First-principles data

[SG4] MgGaScSe2STe (P1) (remark: doubtful: it includes the strain energy of another functional's geometry): formation energy = -0.89 eV per atom
[PET-OMat-S (machine-learned potential)] SmIr3B (Pm-3m): formation energy = -0.57 eV per atom
[r²SCAN] Co5Ni3Mn2 (Amm2) (remark: doubtful: it includes the strain energy of another functional's geometry): formation energy = 0.11 eV per atom
[HSE] Pd7Ge3Si (P-6m2): formation energy = -0.54 eV per atom